r2SCAN+rVV10 predicts that the reaction Et2S → C2H5S* + C2H5* (Et2S = diethyl sulfide) on bare W(110) (1.13 nm² cell) has a C–S separation at the saddle point for the bond that breaks of 2.26 Å and a lower bound on the saddle-point imaginary frequency of 325 cm⁻¹.